Calculated properties

LAK gives GaGe2S5Sb (P3m1) (remark: doubtful: the gap is so narrow that the bands may be inverted) a hole mass (harmonic mean over directions) of 0.296 m_e.